First-principles data

RbSb2Te4Tl (space group P2/m, #10) was studied in derived from perturbation theory for the dielectric response (r2SCAN), where its maximum refractive index n over all polarization directions equals 4.37 and its ⟨Z*⟩(Sb) equals 6.07 e. CaPtP (space group Pmc21) was studied in r2SCAN+rVV10, for the best-conducting or the mean polarisation, where its ħω at interband Im ε = 1 (best-conducting or mean polarization) equals 0.90 eV. Within phonons alone in PBEsol, at 300 K, P6Rh5RuSr3 (space group C2, #5) is found to have an electronic mean free path ℓ at room temperature of 1.9 nm. Rh2CoSn (space group I4/mmm) was studied in r²SCAN, where its volumetric mass density equals 10.83 g/cm³, its formation energy with respect to competing phases equals 15 meV/atom, its cohesive energy Ec equals 4.98 eV/atom and its electronic DOS g(EF) equals 0.35 per eV per atom. LiCu4Be (space group P-6m2) was studied in r²SCAN, where its volumetric mass density equals 5.80 g/cm³, its formation energy with respect to competing phases equals 130 meV/atom, its cohesive energy Ec equals 3.42 eV/atom and its electronic DOS g(EF) equals 0.33 per eV per atom. S2Br2 (sulfur monobromide) (space group Aea2, #41) was studied in DD-RSH-CAM with spin-orbit coupling, where its offset of the lowest direct gap above the band gap calculated with DD-RSH-CAM equals 0.22 eV. Within r2SCAN, of the electrons alone, at long wavelengths, Ba2O6PbZr (space group P4/nbm, #125) is found to have a refractive index (RI) of 2.303 and a n_max − n_min of 0.048. AuCuH2S2 (space group P2/c, #13) was studied in r2SCAN+D4, where its magnetization M equals 0.00 Bohr magnetons per atom.